First-principles data

Q: What does r2SCAN give for Co2NiAg3 [P3m1] (+2% biaxial strain in the (0001) plane)?
A: The net magnetization is 0.7 μ_B/atom.

Task: estimate the r2SCAN+SOC result for GaNi6Mn [P4/mmm].
Answer: net magnetization 0.8 μ_B/atom

Q: What does PBEsol+SOC give for FeYC2 [Amm2]?
A: The net magnetization is 0.2 μ_B/atom.

Task: estimate the v2-sregTM result for Hf2VSSe5 [Cm].
Answer: net magnetization 0.1 μ_B/atom